## trigonal In2AsSb (space group P3m1, #156), biaxially strained by +1% in the (0001) plane
DFT (PBE) results
softest optical mode frequency at q = 0 (negative if unstable): 33.85 cm^-1

## antifluorite Mg2Pb, biaxially strained by -0.75% in the (001) plane
DFT (PBEsol) results
softest optical mode frequency at q = 0 (negative if unstable): 179.8 cm^-1

## hexagonal CdS, +3% uniaxial deformation along [11-20]
Stillinger-Weber (force field) results
softest optical mode frequency at q = 0 (negative if unstable): 95.18 cm^-1

## CuAu-ordered GaAlAs2
DFT (PBE) results
softest optical mode frequency at q = 0 (negative if unstable): 87.25 cm^-1